intermediate in the gas-phase oxidative addition of PH3 to W(CO)5 to give WH(PH2)(CO)5, S = 0, new bonds formed and old bonds not yet broken by ωB97X-D3(BJ) → length of the P–H bond that is cleaved in the reaction 1.50 Å, phosphorus-hydrogen bond order from Mayer analysis for the bond that the reaction breaks 0.69, r(W–P) for the bond made in the reaction 2.72 Å, Mayer bond order of the new W–P bond made by the reaction 0.41, r(W–H) for the bond made in the reaction 1.95 Å, Mayer bond order of the new W–H bond made by the reaction 0.24